First-principles data

Task: estimate the DFT-PBEsol result for F2KLi (space group No. 123).
Answer: G_VRH 23.55 GPa, Hill-averaged Young's modulus 59.63 GPa, highest phonon frequency at q = 0 for the cell used in the calculation 353.9 1/cm, polycrystalline Poisson's ratio ν (Hill average) 0.266, longitudinal sound velocity vl (polycrystalline) 5.607 km s⁻¹ and isotropic aggregate VS 3.165 km s⁻¹

Task: estimate the PET-MAD-S 1.6 (machine-learned potential) result for Ba2ClCuO2 (space group No. 166) (+0.5% uniaxial strain parallel to [0001]).
Answer: wavenumber of the lowest-lying optical phonon at the Brillouin zone centre (negative if imaginary) 46.11 1/cm, mean κ_lat (T = 300 K) 3.499 W m-1 K-1, lattice thermal conductivity perpendicular to the c axis at room temperature 3.951 W m-1 K-1, lattice contribution to the c-axis thermal conductivity at room temperature 2.594 W m-1 K-1 and average κL at room temperature (isotopically pure) 3.526 W m-1 K-1

Q: What does DFT-PBE give for L12 lanthanum tristannide (space group No. 221) (remark: doubtful)?
A: The D(E) averaged from about 0.2 eV below to about 0.2 eV above EF is 0.608 states/eV per atom and the mean Fermi speed is 6.037 10⁵ m/s.

Q: What does PET-OMat-S (machine-learned potential) give for C2TiZr (space group No. 129) (2/2 SL)?
A: The bulk modulus B0 is 221 GPa.

Task: estimate the DFT-PBE result for γ-TiCu (space group P4/nmm) (+3% biaxial strain in the (001) plane).
Answer: computed VBM–CBM gap 0.0 eV

Q: What does DFT-PBEsol give for NTaV (space group No. 156) (at the lattice parameters of TaVC)?
A: The ρ(300 K) is 16 μΩ-cm.

Q: What does DFT-PBEsol give for GaIn2N3 (space group No. 71)?
A: The isotropic aggregate VS is 3.667 km s⁻¹ and the Debye temperature from elastic constants is 536.2 K.

Task: estimate the GLLB-SC result for AlBN2 (space group No. 156).
Answer: conduction-band effective mass 0.49 m_0